DFT results

Zr2TiSnO8 (I-4m2) / SevenNet-0 (machine-learned potential) / highest zone-centre vibration of the computed cell: 850.4 cm⁻¹
rock-salt ZnO (Fm-3m) / PBEsol / highest zone-centre vibration of the computed cell: 458.1 cm⁻¹
zinc-blende CdS (F-43m) / PET-OMAD-S (machine-learned potential) / highest zone-centre vibration of the computed cell: 279.6 cm⁻¹
zinc-blende SnC (F-43m) / PBE / highest zone-centre vibration of the computed cell: 609.1 cm⁻¹
Bi2TaNbO8 (Pm) / SevenNet-0 (machine-learned potential) / highest zone-centre vibration of the computed cell: 723.5 cm⁻¹
Mg6Zn2Te7Se (Imm2) / PET-OMAD-S (machine-learned potential) / highest zone-centre vibration of the computed cell: 283.4 cm⁻¹
TiSn2SiO8 (P3m1) / MACE-MPA-0 (machine-learned potential) / highest zone-centre vibration of the computed cell: 1034 cm⁻¹
Fe4HfMnO8 (F-43m) / MACE-MPA-0 (machine-learned potential) (remark: not the ground state) / highest zone-centre vibration of the computed cell: 684.7 cm⁻¹